Calculated properties

r2SCAN meta-GGA run on HfZr2N3 (Immm) (remark: metallic, and in good metals electrons carry most of the heat) finished: electronic contribution to the thermal conductivity at 300 K (Wiedemann–Franz law) = 44 W m⁻¹ K⁻¹, K/G = 1.66, longitudinal speed of sound = 7.20 km s⁻¹, transverse sound velocity = 4.16 km s⁻¹, mean sound speed = 4.62 km s⁻¹, T_Debye = 602 K, minimum lattice thermal conductivity κ_min = 1.7 W m⁻¹ K⁻¹
r2SCAN meta-GGA run on SrMgZn (P4/nmm) (remark: metallic, and in good metals electrons carry most of the heat) finished: electronic contribution to the thermal conductivity at 300 K (Wiedemann–Franz law) = 47 W m⁻¹ K⁻¹, K/G = 1.91, longitudinal speed of sound = 3.83 km s⁻¹, transverse sound velocity = 2.13 km s⁻¹, mean sound speed = 2.37 km s⁻¹, T_Debye = 232 K, minimum lattice thermal conductivity κ_min = 0.49 W m⁻¹ K⁻¹
r2SCAN meta-GGA run on ScPt2In (P63/mmc) (remark: metallic, and in good metals electrons carry most of the heat) finished: electronic contribution to the thermal conductivity at 300 K (Wiedemann–Franz law) = 31 W m⁻¹ K⁻¹, K/G = 5.17, longitudinal speed of sound = 3.91 km s⁻¹, transverse sound velocity = 1.53 km s⁻¹, mean sound speed = 1.74 km s⁻¹, T_Debye = 195 K, minimum lattice thermal conductivity κ_min = 0.55 W m⁻¹ K⁻¹
r2SCAN meta-GGA run on V3C (Cmcm) (remark: metallic, and in good metals electrons carry most of the heat) finished: electronic contribution to the thermal conductivity at 300 K (Wiedemann–Franz law) = 36 W m⁻¹ K⁻¹, K/G = 1.80, longitudinal speed of sound = 8.41 km s⁻¹, transverse sound velocity = 4.75 km s⁻¹, mean sound speed = 5.28 km s⁻¹, T_Debye = 713 K, minimum lattice thermal conductivity κ_min = 2.0 W m⁻¹ K⁻¹